r²SCAN gives a Ga atom (bonded to 4 O; 2.84 Å from the defect) at an O vacancy (charge 0; the missing O was bonded to 2 Ga and 1 Zn; nearest metals Ga at 1.1 Å, Zn at 2.1 Å, Ga at 2.8 Å, Ga at 3.0 Å and Ga at 3.2 Å) in a-InGaZnO₄ (remark: not checked against measurements; a learned potential made the glass; with the core hole its sign may differ) a Ga 1s BE shift (initial state only) vs. mean Ga BE of the defect-free film of 0.12 eV and a defect-induced initial-state shift in the Ga 1s binding energy of the same atom of -0.12 eV. r²SCAN gives a Ga atom (bonded to 4 O; 3.57 Å from the defect) at an O vacancy (charge 0; the missing O was bonded to 3 Ga; nearest metals Ga at 1.1 Å, Ga at 1.7 Å, Ga at 2.6 Å, Ga at 3.1 Å and Ga at 3.5 Å) in a-Ga₂O₃ (remark: not checked against measurements; a learned potential made the glass; with the core hole its sign may differ) a Ga 1s BE shift (initial state only) vs. mean Ga BE of the defect-free film of 0.43 eV and a defect-induced initial-state shift in the Ga 1s binding energy of the same atom of 0.12 eV.